Calculations on Hf2O12Pb4SnZr (Amm2) with SevenNet-0 (machine-learned potential) (remark: doubtful: the cell and its end members may not have kept one structure) yield an excess enthalpy over a mechanical mixture of Pmm2 Pb2HfZrO6 and Pmm2 Pb2HfSnO6 of -7.428 meV atom⁻¹.